Q: What does r2SCAN+rVV10 give for the (110) face of Nd3InS6 (Pnnm)?
A: The surface energy is 0.91 J/m^2.

Q: What does r2SCAN+rVV10 give for HgSnS3 (P21/m)?
A: The mean atomic volume is 23.6 Å³ per atom.

Q: What does r²SCAN give for CsDyZnTe3 (Cmcm)?
A: The max. principal κL (300 K, BTE, r2SCAN) is 1.46 W/mK.

Task: estimate the Boltzmann transport at a constant relaxation time (r2SCAN's bands fitted to HSE06's, with spin-orbit coupling) result for chalcopyrite CuBS2 (temperature: 900, bands: hse06, doping: 20).
Answer: CRTA Seebeck coefficient α at a p-type carrier density of 10²⁰ cm⁻³ and 900 K 395 μV/K, transport effective mass of holes for p = 10²⁰ cm⁻³ at 900 K 1.53 m0, complexity factor (p-type, 10²⁰ carriers/cm³, 900 K) 3.2, p-type power factor maximised over carrier concentration at 900 K for a 10 fs scattering time 75.0 μW/(cm K²), (S²σ)_max for hole doping along the highest-PF axis (CRTA, τ = 10 fs, T = 900 K) 85.8 μW/(cm K²) and p-type power factor anisotropy at 900 K (best-axis peak over worst-axis value at the same doping) 1.6

Task: estimate the HSE06+D3 result for Si3As2O9 (P63/m).
Answer: mean atomic volume 13.1 Å³ per atom

Q: What does HSE give for ZrTaO4 (C2/m)?
A: The enthalpy of formation is -3.08 eV per atom.

Task: estimate the Slack's formula on r2SCAN+rVV10's elastic constants result for Cu2CdSnTe2Se2 (C2).
Answer: Slack-model lattice thermal conductivity κL at 300 K 1.5 W/mK

Task: estimate the r2SCAN+rVV10 result for RbLuCdTe3 (Cmcm).
Answer: ρ_calc 6.09 g/cm³, energy above the lowest-energy combination of other phases 7 meV atom⁻¹ and energy of cohesion 3.59 eV per atom